Compound	Symmetry	Method	Remark	Energy of formation [eV/atom]	observed
Ni2 Si4 Ti1 W1	No. 10	PBE	-	-0.3	-
ordered Zr$_{0.5}$Hf$_{0.5}$Se$_{2}$	No. 123	SevenNet-0 (machine-learned potential)	-	-1.2	-
Ca3 Si1 Te1	No. 187	WC	-	-0.8	-
Ga1 In1 O3	No. 62	PBEsol	-	-1.8	-
C1 N2 Nb3	No. 12	PBE	-	-0.9	-
ordered Na$_{0.5}$Li$_{0.5}$NbS$_{3}$	No. 155	PBE	-	-0.9	-
wurtzite InP	No. 186	RPBE	-	-0.3	InP (F-43m): formation enthalpy -88.7 kJ/mol, or -0.46 eV/atom (298 K)
Sn2GeSi	P-4m2	PW91	-	0.1	-
Al6 Ta1 W1	No. 123	PBEsol	-	-0.2	-
Mg2 O3 Zn1	No. 164	PBEsol	-	-2.3	-
SnGeSi2O8	Pm	TPSS	doubtful: it includes the strain energy of another functional's geometry	-2.1	-
Se2 Te2 Zr5	No. 12	r²SCAN	doubtful: it includes the strain energy of another functional's geometry	-1.1	-
ordered Zr$_{0.5}$Ti$_{0.5}$Ge	No. 51	PBE	-	-0.5	-
Hf3 N6 Ti2 Zr1	No. 12	r²SCAN	-	-2.0	-
Pt1 Si2 Ti1	No. 31	PET-OMat-S (machine-learned potential)	-	-0.6	-
TiSn2GeO8	Cmm2	PBE	-	-2.0	-